Computed values

Crystal; Space group; Case; measured; Theory; Remark; Formation energy per atom [eV per atom]
Pb3MgNb2O9; P-3m1; -; -; revPBE; -; -1.97
Ca3Gd4Pt4Sn13; P4/m; -; -; PBE+U; -; -0.67
CuHfF6; P-1; -; -; PBEsol; -; -2.88
Li2BC2; I4/mmm; -; -; PBEsol; -; 0.78
Zn3SeTe2; P3m1; -; -; PBE+D3(BJ); -; -0.47
In2AlAsSb2; I-4m2; -; -; PET-OMAD-S (machine-learned potential); -; -0.12
TiNbSi2; Pmm2; -; -; PET-OMat-S (machine-learned potential); -; -0.44
PdCo2; Immm; -; -; PET-OMat-S (machine-learned potential); -; 0.06
CaCuSi; P-62m; -; -; PBE; -; -0.26
BaTiO3; Amm2; -; BaTiO3 (P4mm): formation enthalpy = -1659.8 kJ/mol, or -3.4405 eV/atom (298 K); PW91; -; -3.31
Cs4K2Mn2O5; C2/m; -; -; PBE+U; -; -1.50
Zr2NbCN2; Pm; -; -; PBEsol; -; -1.07
TaMoIr2; P4/mmm; -; -; optB88-vdW; -; -0.46
Ge3C5; Cm; -; -; LDA; -; 1.06
ZnSe; Fm-3m; -; ZnSe (F-43m): formation enthalpy = -163 kJ/mol, or -0.846 eV/atom; r2SCAN+rVV10; doubtful: it includes the strain energy of another functional's geometry; -0.54
HfSnO4; Pmmn; -; -; PBEsol; -; -2.64
Co3Pd2; I4/mmm; ferromagnetic; -; SCAN; doubtful: it includes the strain energy of another functional's geometry; 0.00
Ag2Pb; Fm-3m; -; -; LDA; -; 0.33
K3Ca2Cl7; I4/mmm; -; -; PBEsol; -; -2.20
Gd3Au6Ga2; Im-3m; -; -; PBE+U; -; -0.54
YFeO3; Pm-3m; -; -; PBE; -; -2.19
Sr2NdNi3O8; P4/mmm; -; -; PBE+U; -; -2.10
ordered Sn0.25Ge0.75Se0.75Te0.25; Pm; -; -; r2SCAN; doubtful: it includes the strain energy of another functional's geometry; -0.17
InB5N3Sb3; C2; -; -; PBE+D3(BJ); -; 0.23
RuCo; Cm; -; -; PBEsol; -; 0.16
Na2ScNiF7; Imma; -; -; PBE+U; -; -3.31
ordered Sn0.5Si0.5O2; R-3m; -; -; r2SCAN; -; -2.18
IrO2; -; freestanding sheet; -; r2SCAN+rVV10; -; -0.59
BAlSbAs; P1; -; -; PET-MAD-S 1.6 (machine-learned potential); -; 0.05
HfZr3Se8; I-42m; -; -; PBEsol; doubtful: it includes the strain energy of another functional's geometry; -1.14
ordered Sr0.5Ca0.5PbO3; Imm2; -; -; PBE; doubtful: it includes the strain energy of another functional's geometry; -1.68
Li2SrTaNbS7; Cmmm; -; -; MACE-MPA-0 (machine-learned potential); doubtful: it relaxed to a cell whose proportions differ from the given one's by over 8%; -1.11